Simulation summary

compound; case; theory; remark; result
hydroxylated monoclinic HfO2(001), with 7.6 bridging OH per nm²; "Cl atom (in Cl4Ta; bonded to Ta; accepting an H bond from O) of the adsorbed product of the step O-H* + TaCl5 → O-TaCl4* + HCl, coverage 0.95 per nm²"; PBEsol ΔSCF on r2SCAN+rVV10 geometries; "not checked against measurements; the product may have lower forms"; Cl 2p3/2 binding energy shift with respect to the mean Cl bonded to Ta in the free TaCl5 molecule (5 atoms) -2.74 eV
hydroxylated anatase TiO2(001), with 4.7 terminal OH per nm²; "Cl atom (bonded to Al; accepting an H bond from O; one of 3 alike) of intact adsorbed AlCl3, coverage 0.78 per nm²"; HSE06 ΔSCF on r2SCAN+rVV10 geometries; "not checked against measurements; the real surface's full reconstruction is left out"; EB(Cl 2p3/2) − EB(Cl 2p3/2, Cl bonded to Al in AlCl3 gas) -2.05 eV
clean (100) surface of TiN; "Cl atom (in C2H6ClSi; bonded to Si, and to Ti of the surface) of reacted SiMe2Cl2 (split into C2H6ClSi (on Ti) and Cl (on Ti)), adsorbate coverage of 0.86 per nm²"; PBEsol ΔSCF on r2SCAN+rVV10 geometries; "not checked against measurements; other products may be lower"; core-level Cl 2p3/2 binding-energy shift (relative to Cl bonded to Si in gaseous SiMe2Cl2, after adding the adsorbate-free surface's work function) -3.44 eV
Si(111), with one OH on each top Si atom; "Cl atom (bonded to Hf; one of 4 alike) of intact adsorbed HfCl4, coverage 0.87 per nm²"; PBEsol ΔSCF on r2SCAN+rVV10 geometries; "not checked against measurements; an idealized termination"; EB(Cl 2p3/2) − EB(Cl 2p3/2, Cl bonded to Hf in HfCl4 gas) -2.85 eV
adsorbate-free Rh (111) facet; Cl atom (bonded to Si) of intact adsorbed SiMeCl3, adsorbate coverage of 1.01 per nm²; PBEsol ΔSCF on r2SCAN+rVV10 geometries; "not checked against measurements; at best metastable, as a reacted form is lower; the hole is probably overscreened in this small cell; a charge-transfer final state, so the main line may lie higher"; core-level Cl 2p3/2 binding-energy shift (relative to Cl bonded to Si in gaseous SiMeCl3, after adding the adsorbate-free surface's work function) -0.65 eV